| Formula | Symmetry | Case | Theory | Remark | Result |
|---|---|---|---|---|---|
| K3TiTa2O9 | P-3m1 | - | SOGGA11 | - | N(E) within ~0.4 eV of EF 0.405 states/eV per atom |
| Cu1 Hf4 Zn3 | P4/mmm, no. 123 | (110) slab, 6.8 Å film | GGA-PBEsol | doubtful | N(E) within ~0.2 eV of EF 1.015 states/eV per atom |
| Al1 As2 Ga2 P1 | Imm2, no. 44 | (010) slab, 4.0 Å film | r²SCAN | - | mean distance to the closest neighbouring atom 2.342 angstrom; slab thickness between the outermost nuclei 3.674 angstrom; shortest interatomic distance d_min 2.280 angstrom |
| Ba1 O6 Sb1 Ta1 | P312, no. 149 | - | MACE-MPA-0 (machine-learned potential) | - | arithmetic mean of the Voigt and Reuss shear moduli 40.35 GPa; VRH Young's modulus 104.3 GPa; max. Γ phonon freq. (computed cell) 704.1 cm-1; excess enthalpy over a mechanical mixture of P-31m BaTa2O6 and P-31m BaSb2O6 28.75 meV/atom; ν (Hill average) 0.292; polycrystalline longitudinal sound velocity 4.788 km/s |
| As3 Ga2 In1 | C2221, no. 20 | Mg replacing In, 1 in 4 | r²SCAN+rVV10 | - | substitution energy 0.17 eV |
| Ag2 Cu2 O6 Te1 | C2/m, no. 12 | - | r²SCAN | not the ground state | ΔHf -0.71 eV/atom |
| Al4 S1 Se2 Te1 | P3m1, no. 156 | Bi replacing S, 1 in 4 | rev-vdW-DF2 | - | substitution energy 2.87 eV |
| Cu1 In1 Pd4 | C2/m, no. 12 | (110) slab, 10.4 Å film | r²SCAN | - | work function Φ 4.67 eV |
| Ac4Cu2Ag2O4SeS3 | Fmm2 | - | MACE-MPA-0 (machine-learned potential) | - | ΔHf -2.05 eV/atom |
| In1 Pd3 Sn2 | Cmcm, no. 63 | (100) slab, 12.2 Å film | SOGGA | - | work function Φ 4.47 eV |
| Bi1 Sb1 Sc8 Se6 | Cmmm, no. 65 | - | MS-PBEl | - | N(E) within ~0.4 eV of EF 0.526 states/eV per atom |
| K1 Li2 Lu1 Sb2 | P-3m1, no. 164 | (11-20) slab, 4.6 Å film | GGA-PBEsol | - | specific surface energy 0.57 J/m2 |
| MgHg2SeTe2 | Cm | (010) surface, 9.0 Å film | MS0 | - | ionization potential (IP) 5.49 eV |
| Cu5 Rh1 | Pm, no. 6 | - | r²SCAN | - | N(E) within ~0.4 eV of EF 0.544 states/eV per atom |
| CdZn4Se2Te3 | Cm | neutral Zn vacancy (site 3 of 4), 30-atom cell, from the pure elements | MACE-MPA-0 (machine-learned potential) | - | ΔEf 1.71 eV |
| HfRh3Ge2 | P63/mmc | (10-10) surface, 11.0 Å film | GGA-PBEsol | - | calculated band gap 0.00 eV |
| Cd6 Hg12 I2 Te19 Zn3 | P1, no. 1 | far pair | GGA-PBEsol | doubtful: the reference from which the result counts may be unsound | pair binding energy (negative = bound) 0.025 eV |
| 1T-PtSe2 | P-3m1 | - | HISS | - | N(E) within ~0.4 eV of EF 0.176 states/eV per atom |
| Ge2 Si3 Sn1 | I-4m2, no. 119 | (100) slab, 8.0 Å film, hydrogen-capped | GGA-PBEsol | - | surface energy γ relative to the bulk crystal and gas-phase H2 0.234 J/m2 |
| Au1 O2 Pd1 | P63/mmc, no. 194 | - | LAK | - | N(E) within ~0.4 eV of EF 0.566 states/eV per atom |
| HoH2O2Cl | P21/m | (010) surface, 3.6 Å film | GGA-PBEsol | - | electron affinity (EA) 5.01 eV |
| Ti2Fe | I4/mmm | (110) surface, 8.3 Å film | GGA-PBEsol | - | N(E) within ~0.2 eV of EF 0.869 states/eV per atom |
| Cd2 Hg2 S5 Zn1 | I-4m2, no. 119 | - | DFT-LDA | - | ΔHf -0.59 eV/atom |
| Cu1 Ga1 La1 Ni1 | R3m, no. 160 | (11-20) slab, 4.2 Å film | r²SCAN+rVV10 | - | calculated band gap 0.00 eV |